crystal; system; theory; remark; alloy formation energy referenced to the corresponding BN and AlN sheets [meV atom⁻¹]
Al3BN4; sheet; revPBE; doubtful: the cell and its end members may not have kept one structure; 195.9